## B1 N1 (F4̄3m), C_{N}–Hᵢ
DFT-r2SCAN results
(0/2-) defect level above the top of the valence band: 4.75 eV